When HfPd₂Zn₃ [P4mm] is calculated with r²SCAN, the ⟨V_Bader⟩(Hf) is 14.8 Å3, the ⟨V_Bader⟩(Pd) is 18.5 Å3 and the ⟨V_Bader⟩(Zn) is 13.4 Å3.